Task: estimate the rVV10 result for Ge3H12GaN (No. 160).
Answer: atomic volume 12.3 Å3/atom

Task: estimate the DFT (PBEsol) result for ordered Mg0.5Hg0.5Te (No. 31) (remark: without LO-TO splitting).
Answer: highest phonon wavenumber at q = 0 (without LO–TO splitting) 261 1/cm

Q: What does EAM (force field) give for Ta3Cu2Al3 (No. 156)?
A: The c11 is 53.97 GPa, the c12 is 122.5 GPa, the c13 is 36.10 GPa, the c33 is 130.4 GPa and the c44 is -22.53 GPa.

Task: estimate the DFT (LDA) result for GeB (No. 45).
Answer: atomic volume 12.6 Å3/atom

Task: estimate the DFT (PBEsol) result for Cs2Ga2Bi2O (No. 12).
Answer: Debye temperature (elastic) 154.0 K

Q: What does DFT (LDA) give for antiperovskite Ca3SnO (under biaxial strain of +2.25% in the (110) plane) (remark: without LO-TO splitting)?
A: The highest phonon wavenumber at q = 0 (without LO–TO splitting) is 305 1/cm.

Task: estimate the DFT (PBEsol) result for Mg3PbSe4 (Pmmm).
Answer: speed of sound (shear waves, polycrystal) 2.555 km s⁻¹ and Debye temperature (elastic) 298.7 K

Task: estimate the DFT (PBEsol) result for MgHfPd2 (No. 225) (remark: without LO-TO splitting).
Answer: highest phonon wavenumber at q = 0 (without LO–TO splitting) 269 1/cm

Task: estimate the r²SCAN+rVV10 result for SnPtS3Se (No. 8) (uniaxial strain ∥ [001]: +2%).
Answer: theoretical energy band gap 0.65 eV

Q: What does revPBE0+SOC give for ordered Ga0.5Al0.5P0.25Sb0.75 (No. 42)?
A: The speed of sound (shear waves, polycrystal) is 2.881 km s⁻¹ and the Debye temperature (elastic) is 317.2 K.

Q: What does r²SCAN-L give for Ba2HfS2Te2 (No. 139)?
A: The harmonic average of the effective mass of holes over crystal directions is 0.376 m₀.

Q: What does DFT (r2SCAN) give for Au5In (No. 12)?
A: The Debye temperature (elastic) is 117.0 K.

Q: What does HLE17 give for YCoF6 (R-3)?
A: The maximum atom-resolved spin moment is 3.141 Bohr magnetons.

Task: estimate the hybrid DFT (HSE06) result for MgCdPtO4 (No. 74).
Answer: theoretical energy band gap 2.67 eV

Task: estimate the PBE0-1/3 result for Hg6S3Se2Te (R3m) (remark: doubtful: the k-mesh, or the interpolation on it, may be too coarse).
Answer: theoretical energy band gap 0.31 eV

Q: What does TASK give for Cs4RbCuO2Te (No. 123)?
A: The theoretical energy band gap is 2.46 eV.